At the DFT-PBE level, trigonal Zn2HgCdS4 (space group #156) shows an electron band mass of 0.12 m_e. At the DFT-PBE level, a (100)-oriented surface of tetragonal AlB2N3 (space group #119) (8.1 Å film) shows a calculated minimum vertical band gap of 1.478 eV. According to r2SCAN+D3(BJ)-ATM, orthorhombic In3Ag2Au3Pd4 (space group #44) has a DOS within ~0.4 eV of EF of 0.323 states/eV per atom. According to DFT-PBE, TiNbSi4 (space group F222) has a volume of 14.4 A^3/atom. According to PBE0@PBE, a (0001)-oriented surface of rhombohedral Al2S3 (space group #167) (10.9 Å film) has a conduction band minimum below the vacuum level of 5.07 eV. At the MACE-MPA-0 (machine-learned potential) level, tetragonal Ge3C (space group #115) shows a θD from the mean sound velocity of 336.1 K. According to SCAN, a (0001)-oriented surface of trigonal SnO2 (space group #154) (6.4 Å film) (remark: doubtful: it includes the strain energy of another functional's geometry) has a surface energy σ of 0.77 J/m2. According to DFT-PBE, a (11-20)-oriented surface of hexagonal AgCo (space group #187) (6.8 Å film) has a work function of 4.30 eV. According to PET-OMat-S+D3(BJ) (machine-learned potential), trigonal Al3Tl3P3Sb2As (space group #157) has a bulk elastic modulus of 54 GPa. At the DFT-PBEsol level, a (010)-oriented surface of beta-NbNO (7.5 Å film) shows a conduction band minimum below the vacuum level of 2.27 eV. According to DFT-r2SCAN, Cs3TaO8 (space group I-42m) has a volume of 19.1 A^3/atom. According to DFT-PBE, a (110)-oriented surface of cubic SnNiCuAg (space group #216) (4.4 Å film) has a work function of 4.20 eV.